Simulation summary

Q: What does LC-ωPBE give for a Sb$_{Si}$ center in Sr$_{3}$SiO$_{5}$ (P4/ncc, No. 130) (1 in 4)?
A: The calculated highest occupied to lowest unoccupied eigenvalue gap is 7.170 eV, the net spin magnetisation per cell is 1 μB and the maximum site-projected spin moment is 0.219 μB.